Al4GaScN6 [Cm] by PET-OMat-S (machine-learned potential) -> incompressibility 177 GPa
K2Rb2Se3S3 [Cm] by PBE+D3(BJ) -> formation energy -0.87 eV per atom
ordered LiBr0.5I0.5 [R3m] by DFT-PBEsol -> formation energy -1.51 eV per atom
TiCl3 [P-31m] by DFT (LDA) -> maximum spin magnetic moment on a single atom 0.836 μB